First-principles data

crystal & symmetry & system & theory & remark & result \\
\hline
Fe₆Ba₂O₁₁ & Pnnm & interstitial zinc atom & r2SCAN+U & - & E_bind (single Zn interstitial) -0.90 eV; intercalation voltage for one added Zn atom -0.45 V; lattice volume expansion due to a single zinc interstitial 16.5 Å3; net cell magnetic moment change ΔM for one added Zn atom 2 Bohr magnetons \\
Sr3Y(BO3)3 & R-3 & interstitial Zn & r²SCAN & - & E_bind (single Zn interstitial) -3.86 eV; intercalation voltage for one added Zn atom -1.93 V; lattice volume expansion due to a single zinc interstitial 23.9 Å3; net cell magnetic moment change ΔM for one added Zn atom 0.00 Bohr magnetons \\
WTa & Fd3̄m & interstitial zinc atom & r²SCAN & sensitive to the k-mesh & E_bind (single Zn interstitial) -6.76 eV; intercalation voltage for one added Zn atom -3.38 V \\
Hf3ZnN & Cmcm & interstitial Zn & r²SCAN & - & E_bind (single Zn interstitial) -2.83 eV; intercalation voltage for one added Zn atom -1.41 V; lattice volume expansion due to a single zinc interstitial 18.3 Å3; net cell magnetic moment change ΔM for one added Zn atom 0.00 Bohr magnetons \\